Simulation summary

Sn2CuAuNi8 (P3m1, trigonal)
functional: r2SCAN
remark: doubtful: it includes the strain energy of another functional's geometry
formation energy per atom: 0.0 eV per atom